We ran r²SCAN+rVV10 on wurtzite GaN with Mg replacing Ga at the 180° domain wall on (213̄0) (an IDB* with a kink every 2½ cells, whose step moves those kinks, charge -1, one defect per 87 Å² of wall) and found that its d_min(Mg) at the lowest-energy domain-wall site is 2.01 Å, its net atomic charge of Mg from Bader analysis, most stable site at the DW is 1.70 e, its shortest bond distance around Mg in the more stable domain is 2.03 Å and its QB(Mg), lower-energy domain is 1.69 e.